First-principles data

## the reaction CoH(PF3)2* → CoH(PF3)* + PF3* on Si-terminated CoSi2(111)
RPBE//rev-vdW-DF2 results
remark: this method puts whole depositions too far uphill
reaction energy (each species adsorbed separately): -1.00 eV

## Cu2O(100) slab with 5.6 bridge-bonded OH per nm² (native Cu oxide model), reaction O-H* + MoO2Br2 → O-MoOBr2(OH)*, 1.43 nm² surface unit cell
rev-vdW-DF2//r²SCAN+rVV10 results
remark: not checked against measurements
reaction energy (from the separated reactants to the adsorbed products, with the surface annealed): -1.18 eV

## reaction Cu(iPr-amd)* → Cu* + iPr-amd* on Al-terminated θ-CuAl2(001), iPr-amd: N,N'-diisopropylacetamidinate
optB88-vdW//rev-vdW-DF2 results
remark: this method puts whole depositions too far uphill; the surface itself rearranges
reaction energy (each species adsorbed separately): -0.16 eV

## elementary step *PH → *H + *P on Rh(211)
RPBE//rev-vdW-DF2 results
remark: not checked against measurements
reaction energy (each species adsorbed separately): -0.53 eV

## a-HfO2 with an OH site density of 6.7 sites/nm², reaction [C4H9O3P]H* + Hf(MeCp)2Me(OMe) → [C4H9O3P]Hf(MeCp)2(OMe)* + CH4 (Hf(MeCp)2Me(OMe) = methoxo(methyl)bis(methylcyclopentadienyl)hafnium) at a full inhibitor layer of butylphosphonic acid (bound by BuPO3H2 + OH* → PC4H10O3* + H2O; 3.3 per nm²), less one molecule per cell,, 1.19 nm² surface unit cell
rev-vdW-DF2//r²SCAN+rVV10 results
remark: not checked against measurements; one patch of a glass that a learned potential made
reaction energy (from the separated reactants to the adsorbed products): -2.12 eV
reaction energy (from the separated reactants to the separated products): -1.92 eV

## amorphous SiO2, reaction Si-O + HBr → Si-Br + H-O of one molecule with one Si-O bond, lowest found in a search over such bonds
rev-vdW-DF2 on r²SCAN+rVV10 geometries results
remark: the same calculation in r2SCAN+rVV10 missed its lab check on reaction energies; a learned potential made the glass
reaction energy (from the free gas and the empty glass, negative if favourable): -0.20 eV

## amorphous Al2O3 with 7.2 OH per nm², reaction O-H* + Ru(EtCp)2 → O-Ru(EtCp)* + EtCpH (Ru(EtCp)2 = bis(ethylcyclopentadienyl)ruthenium) at a full inhibitor layer of ethanol (bound by EtOH + OH* → C2H5O* + H2O; 5.4 per nm²), less one molecule per cell,, 1.11 nm² cell
ωB97M-V//r²SCAN+rVV10 results
remark: not checked against measurements; one patch of a glass that a learned potential made; the slab has a lower form
reaction energy (from the separated reactants to the adsorbed products): 1.57 eV
reaction energy (from the separated reactants to the separated products): 2.05 eV

## amorphous Si2N2O with 1.7 NH2, 3.4 OH and 3.4 NH per nm², reaction O-H* + MoOCl4 → O-MoOCl3* + HCl, 1.18 nm² cell
rev-vdW-DF2//r²SCAN+rVV10 results
remark: not checked against measurements; its edge-sharing tetrahedra may be unusually reactive; one patch of a glass that a learned potential made; the adsorbed by-product has given its proton to another atom; the slab has a lower form
reaction energy (from the separated reactants to the adsorbed products): -1.04 eV
desorption energy of the gaseous product: 0.63 eV

## a-SiCN:H with 39 at.% H (modeled as Si36N22C28H54), reaction Si-H + H2O → Si-OH + H2 of one molecule with one Si-H bond, one representative bond, length 1.49 Å, reacting Si center with 1 H and 3 C neighbors, departing H with 1 Si
r²SCAN on r²SCAN+rVV10 geometries results
remark: the same calculation in r2SCAN+rVV10 missed its lab check on reaction energies; the glass is a bond-switching model
reaction energy (from the free gas and the empty glass, with the by-product removed to the gas, negative if favourable): -0.96 eV

## a-TiO2 with an OH site density of 4.1 sites/nm², reaction Ru(tmm)(CO)3 → Ru(tmm)(CO)2* + CO (Ru(tmm)(CO)3 = tricarbonyl(trimethylenemethane)ruthenium) at a full inhibitor layer of ethanol (bound by EtOH + OH* → C2H5O* + H2O; 4.1 per nm²), less one molecule per cell,, 1.46 nm² surface unit cell
rev-vdW-DF2//r²SCAN+rVV10 results
remark: not checked against measurements; one patch of a glass that a learned potential made
reaction energy (from the separated reactants to the adsorbed products): 0.92 eV
reaction energy (from the separated reactants to the separated products): 1.15 eV

## surface reaction CH3CHCH* → CH3CCH* + H* on the Al-terminated γ-TiAl(110) surface
rev-vdW-DF2 results
remark: not checked against measurements
reaction energy (each species adsorbed separately): -0.63 eV

## the reaction cyclo[CH2CH2CHCHCH]* → CpH* + H* on Si/Ti-terminated C54-TiSi2(131) (axes a < b < c)
RPBE//rev-vdW-DF2 results
remark: not checked against measurements
reaction energy (each species adsorbed separately): 0.25 eV

## SiHN(CH3)2(a) → N(CH3)2(a) + SiH(a) on the tungsten (110) surface
rev-vdW-DF2 results
remark: not checked against measurements
reaction energy (each species adsorbed separately): -0.41 eV

## organosilicate glass (SiCOH) with one methyl group to three Si (modelled as Si30C10O55H30), reaction Si-CH3 + HCl → Si-Cl + CH4 of one molecule with one Si-CH3 bond, at one 1.83 Å bond picked as typical, with the attacked Si bonded to 3 O and 1 C, and the leaving C to 3 H and 1 Si at angles of 109°, 111° and 112° to the bond
r²SCAN+rVV10 results
remark: this method missed its lab check on reaction energies; the glass is a bond-switching model
reaction energy (from the free gas and the empty glass, with the by-product removed to the gas, negative if favourable): -1.01 eV

## Si27C18O45H54 model of porous organosilicate glass (SiCOH) with two methyls for every three silicon atoms, reaction Si-O + HCl → Si-Cl + H-O of one molecule with one Si-O bond, for one representative 1.61 Å Si–O bond, attacked Si coordinated by 4 O, leaving O by 2 Si, Si–O–Si angle 149°
r²SCAN on r²SCAN+rVV10 geometries results
remark: the same calculation in r2SCAN+rVV10 missed its lab check on reaction energies; the glass is a bond-switching model
reaction energy (from the free gas and the empty glass, negative if favourable): 0.82 eV

## NH2* decomposition to NH* + H* over Mo/N-terminated β-Mo2N(001)
rev-vdW-DF2 results
remark: not checked against measurements
reaction energy (each species adsorbed separately): -0.28 eV

## a-SiC:H with 42 at.% H (modeled as Si40C44H60), reaction Si-H + NH3 → Si-NH2 + H2 of one molecule with one Si-H bond, at one 1.5 Å Si–H bond selected for a low transition-state energy, attacked Si coordinated by 1 H and 3 C, leaving H by 1 Si
PBE0-D3(BJ) on r²SCAN+rVV10 geometries results
remark: the same calculation in r2SCAN+rVV10 missed its lab check on reaction energies; the glass is a bond-switching model
reaction energy (from the free gas and the empty glass, with the by-product removed to the gas, negative if favourable): -0.30 eV

## surface decomposition of SiHCl3* to SiHCl2* + Cl* on the Si termination of NiSi2(111)
rev-vdW-DF2 results
remark: not checked against measurements
reaction energy (each species adsorbed separately): -0.91 eV

## bare TiN(100), reaction RuCp2 → Ru(C5H5)* + C5H5* (dissociative adsorption), 1.16 nm² cell
RPBE//r²SCAN+rVV10 results
remark: not checked against measurements
reaction energy (from the separated reactants to the product): 2.08 eV
reaction energy (from the separated reactants to the product, at the best site found): 0.31 eV

## reaction NH* + O* → OH* + N* on Al/Co-terminated CoAl(110)
rev-vdW-DF2 results
remark: not checked against measurements
reaction energy (each species adsorbed separately): 0.46 eV

## reaction Ru(tmm)(CO)3* → Ru(CO)3* + tmm* on Al-terminated RuAl(100), tmm: trimethylenemethane
RPBE//rev-vdW-DF2 results
remark: this method puts whole depositions too far uphill
reaction energy (each species adsorbed separately): -2.91 eV

## CH2CHCH2_ad → CH2CHCH_ad + H_ad on RhSi(011) (MnP-type, Si-terminated, axes b < a < c)
RPBE//rev-vdW-DF2 results
remark: not checked against measurements
reaction energy (each species adsorbed separately): 0.23 eV

## elementary step C2H6* + * → C2H5* + H* on Ru(10-11)
rev-vdW-DF2 results
remark: not checked against measurements
reaction energy (each species adsorbed separately): -0.51 eV

## otherwise clean Si(001)-2×1, calculated in a cell of four dimers, reaction H* + H* → H2(g) (recombinative desorption) at neighbouring atoms of two dimers in one row (Si-H and Si-H), surface cell area 1.18 nm²
RPBE//r²SCAN+rVV10 results
remark: not checked against measurements; a bare dimer is flat rather than buckled in some state; a state with two lone dangling bonds may have a lower, spin-polarized form
reaction energy (to the separated products): 1.38 eV